Simulation summary

calcium chloride in Fm-3m / r2SCAN meta-GGA / theoretical electronic band gap: 5.39 eV; vs experiment: CaCl2 (Pnnm): band gap = 10.5 eV (single crystal, XPS and quantum yield)
HfWS2Se2 in P3m1, m/n superlattice, m = 1, n = 1 / r2SCAN meta-GGA / theoretical electronic band gap: 0.00 eV
SrBaZr2O6 in P4/mmm / PBE0@PBE / theoretical electronic band gap: 5.81 eV
MgGeAsP in I212121, 1 + 1 superlattice / HSE06@PBE / theoretical electronic band gap: 1.96 eV
CsGeI2Br in Pmmm / r2SCAN meta-GGA / theoretical electronic band gap: 1.61 eV
CuAgIn2S4 in P-4m2, m/n superlattice, m = 1, n = 1 / r²SCAN+D4 / theoretical electronic band gap: 0.41 eV
VCrMo2N4 in P-3m1, m/n superlattice, m = 1, n = 1 / DFT-LDA (remark: doubtful) / theoretical electronic band gap: 0.00 eV
cobalt ditelluride, two-dimensional (2D) nanosheet, 2L, θ = 180°, Te atop Te / MS2 / theoretical electronic band gap: 0.00 eV
TiSSe, two-dimensional (2D) nanosheet, 180°-twisted bilayer, S-on-Se stacking / PBE+D3(BJ) / theoretical electronic band gap: 0.00 eV
Ca2N in R-3m / r2SCAN meta-GGA / theoretical electronic band gap: 0.00 eV
WS2, sheet, two layers, parallel, S over W / LDA (VWN) / theoretical electronic band gap: 1.30 eV
wurtzite InN in P63mc / HSEsol / theoretical electronic band gap: 0.67 eV; vs experiment: band gap = 0.7 eV (wurtzite, 298 K, approximate)